Simulation summary

Cd3HgZn2S6 [P3m1], In substituting for Cd (site 1 of 3), 1 in 12 by r2SCAN+D4 -> substitutional energy 1.1 eV
NaCl-type gallium nitride, substitutional ruthenium impurity at the gallium site (RuGa), 1 in every 16 substituted by PET-OMat-S (machine-learned potential) -> substitutional energy 2.4 eV
Si6C5Ge [Pm], N substituting for C (site 3 of 5), 1 in 10 by PET-MAD-S 1.6 (machine-learned potential) -> substitutional energy 0.0 eV
Y-Ni-Al compound Y₃NiAl₃ [P-1, no. 2], substitutional cobalt impurity at the nickel site (CoNi), 1 in every 4 substituted by HSE06 hybrid DFT -> substitutional energy 1.0 eV